[r2SCAN] hexagonal elemental ruthenium [No. 194], Cl-N complex (off-center substitutional Cl at the Ru site, interstitial N), 96-site supercell, 4.41 Å apart, sharing 1 host neighbour, Cl beside 4 Ru, N beside 5 Ru: change in the relaxation volume on pairing = -1.2 Å³, largest displacement of a host atom = 0.53 Å, Bader charge of Cl = -0.50 e, shortest Cl-Ru distance = 2.30 Å, displacement of Cl off the lattice site = 0.53 Å, Bader charge of N = -1.01 e
[r2SCAN on HSE06 geometries] gallium mononitride, complex of Mn substituting for Ga and Cd substituting for Ga (MnGa–CdGa), charge +1, spin 1, about Cs symmetry, nucleus: Ga with 4 N at 1.92 to 2.01 Å, 3.22 Å from the atom with the most spin, mean of 2 alike (remark: the isotropic part lacks core polarization; in a test radical the isotropic part was over 25% off the all-electron value): isotropic ⁶⁹Ga hyperfine coupling a = 28.5 MHz, axial ⁶⁹Ga hyperfine coupling b (A∥ = a + 2b) = 2.40 MHz
[PBE0-D3(BJ)/SMD//B3LYP-D4] H3PO4(aq) cleavage of Si-O in Si(CH2CH2CF3)(OH)2-OSiH3, a model cluster for a low-k film or a monolayer of silane, 3 further explicit waters, etchant at 1 mol/L, an alternative to the lowest path found, associative path (remark: this method missed its lab check): Gibbs energy barrier at 25 °C (largest rise from the reactants or any minimum reached first) = 78.1 kJ/mol
[HSE06-D3(BJ)//r2SCAN+rVV10] slab of Si(111) whose top-layer atoms are each capped with one H, etch step (*Si)SiBr3 + HBr(g) → *SiH + SiBr4(g) (HBr breaking the last Si-Si back bond), 1.15 nm² cell (remark: its k-points omit Γ, so the gap may be too wide): calculated gap of the thin slab with its surface states (before the step) = 1.85 eV, highest occupied level of the slab (before the step, relative to vacuum) = -5.60 eV, lowest unoccupied level of the slab (before the step, relative to vacuum) = -3.75 eV, calculated gap of the thin slab with its surface states (after the step, with any gaseous product gone) = 1.85 eV, highest occupied level of the slab (after the step, with any gaseous product gone, relative to vacuum) = -5.27 eV, lowest unoccupied level of the slab (after the step, with any gaseous product gone, relative to vacuum) = -3.42 eV
[r2SCAN] diamond (Fd-3m) with 3.12% of the C atoms replaced by Sb (5.5×10²¹ cm⁻³), periodic array of neutral dopants, at the undoped r2SCAN lattice, no spin-orbit coupling (remark: the same calculation in HSE06 missed its lab check): optical effective mass of the electrons = 0.517 m_e, unscreened plasma energy = 3.85 eV
[B2GP-PLYP-D3(BJ)//ωB97X-D3(BJ)] gas-phase ion-pair formation e⁻ + GaCp3 → GaCp2⁺ + Cp⁻ + e⁻ (remark: not checked against measurements): thermochemical threshold energy at 0 K = 6.59 eV
[r2SCAN molecular dynamics] ordered In0.5Ga0.5As, As primary knock-on atom (PKA), CuAu-ordered zinc blende structure, bonded to 2 Ga and 2 In, 144-atom cell at 0 K, kicked along [-1 0.89 0.53], 12° from pointing at a bonded neighbour, on a line that passes 0.5 Å from the Ga atom 2.4 Å ahead, one trajectory after a recoil of 10.9 eV: potential energy over the perfect crystal's (at 679.79 fs) = 6.32 eV
[LAK on r2SCAN geometries] In2O3 (amorphous), In atom (bonded to 6 O; 3.82 Å from the defect) at interstitial H (charge +1; as a hydroxyl; nearest metals In at 2.7 Å, In at 2.7 Å, In at 2.7 Å, In at 3.2 Å and In at 3.8 Å) (remark: such values missed their lab check, which had only other elements; a learned potential made the glass; the structure isn't a minimum in HSE06): quadrupole coupling C_Q of ¹¹⁵In = -151 MHz
[rev-vdW-DF2] surface reaction SiH3CH3* → SiH2CH3* + H* on the (110) face of CsCl-type RuSi with mixed Ru–Si termination and 8.2 preadsorbed CH3 per nm², 0.97 nm² cell (remark: not checked against measurements; the surface itself rearranges; the layer rearranges into a higher form than its reference, and a lower one may exist): reaction energy (each species adsorbed separately) = -0.26 eV
[rev-vdW-DF2] Zr(CH3)I3 adsorbed on Al-terminated D023-ZrAl3(110) (remark: this method missed its lab check): formation energy (against Zr(s), CH4(g), HI(g) and H2(g)) = -5.83 eV
[HSE06 on r2SCAN geometries] amorphous Ga-Zn oxide (Ga:Zn = 2:1), O atom (bonded to 2 Ga and 1 Zn; 3.68 Å from the defect) at interstitial H (charge -1; as a hydroxyl; nearest metals Ga at 2.5 Å, Zn at 2.6 Å, Ga at 2.7 Å, Zn at 2.7 Å and Zn at 2.9 Å) (remark: such values missed their lab check; a learned potential made the glass; metals trap two of the electrons; includes a lasting rearrangement of the glass; the sign means little, as η is near 1): quadrupole coupling C_Q of ¹⁷O = 3.62 MHz
[optB86b-vdW on r2SCAN geometries] tetragonal TiAlN2 [No. 141], diffusion of interstitial Os, an ordered alloy (remark: not checked against measurements): migration barrier (along [100]) = 1.91 eV, migration barrier (in all three dimensions) = 1.99 eV, solution energy at the highest saddle (against bulk Os) = 12.09 eV
[r2SCAN on r2SCAN+rVV10 geometries] silicon oxycarbide (amorphous, 9 at% C, 0 at% H, model formula Si42C10O64), reaction Si-C + HBr → Si-Br + H-C of one molecule with one Si-C bond, mean over 2 typical bonds (remark: barely checked against measurements; the glass is a bond-switching model; probably about 0.2 eV too low, to judge by coupled cluster on molecules; the molecule may have easier ways to react; the search may have missed a lower form; at some sites a higher saddle may lie on the way): transition-state energy (relative to the free gas and the empty glass) = 3.08 eV, activation barrier (from the molecule's lowest state beside the bond) = 3.22 eV
[HSE06 ΔSCF on r2SCAN+rVV10 geometries] β-Si3N4(0001) with 6.0 NH2 and 6.0 NH per nm², Ta atom (in a molecule with no bond to the surface; bonded to 4 N) of intact adsorbed Ta(NtBu)(NEt2)3, coverage 0.67 per nm² (remark: its lab check passed, but had no case like this; its calibration, in a metal, may not carry over; less sure for a transition metal in a compound): core-level Ta 4f7/2 binding energy (from the vacuum level of the adsorbate-free surface, calibrated to one measured line) = 28.15 eV
[r2SCAN+rVV10] hydroxylated α-cristobalite SiO2(101) (single silanols, 4.9 OH/nm²), gain peak (mostly the bend of OH bonded to Si and Zr) in the infrared difference spectrum (after less before, reacting groups only, field normal to the surface, 20 cm-1 line width) of the step O-SiMe3* + ZrCl4 → O-ZrCl3* + SiMe3Cl (earlier: SiMe3(NMe2) binds at O-H and loses NMe2 as HNMe2), 1.6 nm² cell (remark: such values missed their lab check in r2SCAN+rVV10; the product may have lower forms): harmonic wavenumber = 1117 cm-1
[ωB97M-V//ωB97X-D3(BJ)] entrance-channel complex of the gas-phase HfF4 + CH3SH → Hf(CH3S)F3 + HF protolysis, singlet (remark: not checked against measurements): enthalpy at 298 K relative to the separated reactants = -59.0 kJ/mol